r2SCAN run on InAu4Mg2Y [R-3m, rhombohedral] finished: electrons per atom (filled shells, In 5p) = 2.8, band centre from the Fermi level (filled shells, In 5p) = -3.63 eV
r2SCAN run on PtNbTa [Fmm2, orthorhombic] finished: absorption of a small sphere in water (400 to 700 nm) = 11 μm²/μm³, absorption of a small sphere in water (700 to 1350 nm) = 4.3 μm²/μm³
r2SCAN run on Zr3Hf4N8 [C2/m, monoclinic] finished: resistivity times mean free path along worst axis = 13.8 ×10⁻¹⁶ Ω m²
r²SCAN+U run on CrAgCaCl6 [P-31c, trigonal] finished: site moments (Cr) = 2.77 μB
HSE06 run on MnAsO4 [Pnc2, orthorhombic] finished: calculated least direct gap = 2.07 eV
r2SCAN run on CoFe12Ge3 [Pm-3m, cubic] finished: interband ε2 (3 eV) = 12, interband ε2 (5 eV) = 6.9
r2SCAN run on Mg5La2 [Ibam, orthorhombic] finished: reflectance (450 nm) = 59 %, reflectance (550 nm) = 62 %, reflectance (633 nm) = 64 %, reflectance (650 nm) = 63 %
r2SCAN run on YMgCu4 [F-43m] finished: volume = 15.3 Å³/atom
r2SCAN run on GaAuLa2 [P4/mmm, tetragonal] finished: electrons per atom (filled shells, La 5d) = 2.2, band centre from the Fermi level (filled shells, La 5d) = -2.21 eV, electrons per atom (filled shells, La 4f) = 0.2, band centre from the Fermi level (filled shells, La 4f) = -1.55 eV, electrons per atom (filled shells, Au 5d) = 9.6, band centre from the Fermi level (filled shells, Au 5d) = -4.84 eV
r2SCAN run on Y2Ni6Ge3 [P-62m] finished: nearest neighbours (Ni–Ge) = 2.34 Å, nearest neighbours (Ni–Ni) = 2.36 Å, nearest neighbours (Y–Ni) = 2.90 Å
r2SCAN run on IrRu4Co [Amm2, orthorhombic] finished: nearest neighbours (Co–Ru) = 2.59 Å, nearest neighbours (Ru–Ru) = 2.59 Å, nearest neighbours (Ru–Ir) = 2.63 Å
r2SCAN run on Zn2Au8Mg [C2/m, monoclinic] finished: reflectance (450 nm) = 59 %, reflectance (550 nm) = 70 %, reflectance (633 nm) = 78 %, reflectance (650 nm) = 80 %